DFT results

We ran MACE-MPA-0 (machine-learned potential) on rhombohedral AuCu [R$\bar{3}$m] and found that its enthalpy of formation is 0.0 eV/atom. Measurements on AuCu (phase not stated) find a formation enthalpy of -4.46 kcal/mol (298.15 K).
When LuAuSi [P-6m2] is calculated with DFT-PBEsol, the enthalpy of formation is -0.8 eV/atom.
We ran DFT-PBEsol on tetragonal Eu$_{2}$Rh$_{2}$Al$_{8}$Si$_{3}$Ge [I4mm] and found that its enthalpy of formation is -0.6 eV/atom.
When Ta3S5 [P1] is calculated with DFT-PBEsol, the enthalpy of formation is -1.2 eV/atom.
When tetragonal SrB$_{2}$C$_{2}$ [I4/mcm] is calculated with WC (remark: doubtful: it includes the strain energy of another functional's geometry), the enthalpy of formation is -0.3 eV/atom.
When orthorhombic Ta$_{5}$MoPt$_{10}$ [Immm] is calculated with PET-OMAD-S (machine-learned potential), the enthalpy of formation is -0.6 eV/atom.
We ran DFT-PBEsol on cubic Na$_{3}$LiCa$_{4}$Tl$_{4}$Sn$_{4}$ [P$\bar{4}$3m] and found that its enthalpy of formation is -0.4 eV/atom.
When orthorhombic Hf$_{3}$Rh$_{2}$CuGaAl$_{2}$ [Amm2] is calculated with PET-OMAD-S (machine-learned potential), the enthalpy of formation is -0.7 eV/atom.
We ran DFT-r2SCAN on orthorhombic YZn$_{4}$Ga$_{2}$ [Cmmm] and found that its enthalpy of formation is -0.3 eV/atom.
We ran rSCAN on Li4SnSiS6 [P1] (remark: doubtful: it includes the strain energy of another functional's geometry) and found that its enthalpy of formation is -1.1 eV/atom.
We ran SevenNet-l3i5 (machine-learned potential) on Rh2Pd13 [P-1] and found that its enthalpy of formation is 0.0 eV/atom.
When orthorhombic Ti$_{6}$Co$_{2}$NiPd$_{3}$ [Cmmm] is calculated with SevenNet-l3i5 (machine-learned potential), the enthalpy of formation is -0.5 eV/atom.
We ran DFT-PBEsol on CuZn2Al [I4/mmm] and found that its enthalpy of formation is 0.0 eV/atom.
We ran BEEF-vdW on trigonal Ir$_{2}$Cu$_{3}$Al$_{3}$ [P3m1] (remark: doubtful: it includes the strain energy of another functional's geometry) and found that its enthalpy of formation is -0.3 eV/atom.
We ran DFT-r2SCAN on orthorhombic Y$_{6}$Rh$_{5}$Ga [Immm] and found that its enthalpy of formation is -0.8 eV/atom.
When monoclinic W$_{3}$MoS$_{4}$Te$_{4}$ [Cm] is calculated with DFT-HSE06 (remark: doubtful: it includes the strain energy of another functional's geometry), the enthalpy of formation is -0.5 eV/atom.
We ran DFT-HSE06 on triclinic Cu$_{2}$ZnSiTe$_{4}$ [P1] and found that its enthalpy of formation is -0.3 eV/atom.
We ran DFT-r2SCAN on monoclinic CuAsO$_{2}$ [C2] and found that its enthalpy of formation is -1.0 eV/atom.
When rhombohedral Mg$_{2}$InN [R$\bar{3}$m] is calculated with DFT-HSE06 (remark: doubtful: it includes the strain energy of another functional's geometry), the enthalpy of formation is -0.5 eV/atom.
When TiNb3Mo2Al4 [P1] is calculated with DFT-r2SCAN, the enthalpy of formation is -0.3 eV/atom.
We ran r²SCAN+D3(BJ) on triclinic Te$_{2}$O$_{3}$F$_{2}$ [P$\bar{1}$] and found that its enthalpy of formation is -1.6 eV/atom.
We ran DFT-r2SCAN on Ca2Pd9Sb4 [P-3m1] and found that its enthalpy of formation is -0.6 eV/atom.
When tetragonal RhNi$_{4}$Cu$_{4}$ [I4/mmm] is calculated with WC (remark: doubtful: it includes the strain energy of another functional's geometry), the enthalpy of formation is 0.1 eV/atom.
When orthorhombic VMo$_{3}$ [Immm] is calculated with DFT-HSE06 (remark: doubtful: it includes the strain energy of another functional's geometry), the enthalpy of formation is -0.1 eV/atom.